Calculated properties

formula & space group & system & method & remark & result \\
\hline
surface reaction SiI* + H* → HI* + Si* on the Si-terminated TaSi$_2$(10$\bar{1}$2) surface & - & - & RPBE//rev-vdW-DF2 & not checked against measurements & reaction energy (each species adsorbed separately) 1.22 eV \\
Si (elemental silicon) & Fd$\bar{3}$m, No. 227 & uniaxial strain ε$_{zz}$, z ⊥ (110), ε$_{xx}$ = ε$_{yy}$ = ε$_{xy}$ = 0 & r2SCAN & - & longitudinal modulus (at small strain) 198 GPa \\
amorphous oxide of Ga and Zn in the atomic ratio 1:2 & - & O atom (bonded to 2 Ga and 2 Zn; to 1 Ga and 2 Zn without the defect; 2.84 Å from the defect) at interstitial H (charge -1; as H on metal; nearest metals Ga at 1.5 Å, Zn at 2.2 Å, Zn at 2.3 Å, Zn at 2.9 Å and Zn at 3.4 Å) & r2SCAN & such values missed their lab check; a learned potential made the glass; usually not the lowest form at this charge & quadrupole coupling C_Q of ¹⁷O 3.03 MHz; field-gradient asymmetry η 0.15 \\
zinc-blende AlP & F-43m & Be on Al's site & HSE06 & - & distance from the Be atom to its nearest neighbour, P (charge 0) 2.21 Å; displacement of the Be atom from the lattice site (charge 0) 0.01 Å \\
amorphous oxide of In and Ga in the atomic ratio 1:1 & - & O atom (bonded to 1 In and 3 Ga at 1.86 to 2.17 Å), no defects, quench #2 & HSE06 on r2SCAN geometries & such values missed their lab check; a learned potential made the glass & quadrupole coupling C_Q of ¹⁷O -3.60 MHz \\
clean a-InGaZnO$_4$ slab & - & Zn atom (bonded to 2 C, and to O and Zn of the surface) of intact adsorbed ZnMe2, adsorbate coverage of 0.86 per nm² & HSE06 ΔSCF on r2SCAN+rVV10 geometries & not checked against measurements; one small patch, and a learned potential made the glass; at best metastable, as a reacted form is lower & core-level Zn 2p3/2 binding-energy shift (relative to Zn bonded to 2 C in gaseous ZnMe2) -0.56 eV \\
cubic diamond (carbon) & - & W substitutional (W$_{C}$), neutral charge state, spin moment 2 μ$_B$, defect density 1×10²⁰ cm⁻³ & r2SCAN + T-matrix and Boltzmann transport & this method missed its lab check; leaves out scattering by the defect's spin or reorientation & lattice thermal conductivity at 300 K (free paths limited by boundaries to 20 nm) 60.6 W/(m K); lattice thermal conductivity at 300 K (free paths limited by boundaries to 100 nm) 157 W/(m K); lattice thermal conductivity at 300 K (free paths limited by boundaries to 1000 nm) 280 W/(m K) \\
t-phase HfO$_2$ (space group P42/nmc) with 6.25 cation% Sn & - & coherent with the (111) plane of the polar phase at +2% biaxial strain, in its own most stable orientation, one SQS supercell (Hf$_{30}$Sn$_2$O$_{64}$) & LDA & not checked against measurements; the tetragonal cell is distorted, and is tetragonal only on average & shortest edge of the pseudocubic cell 5.038 Å; middle edge of the pseudocubic cell 5.044 Å; longest edge of the pseudocubic cell 5.151 Å \\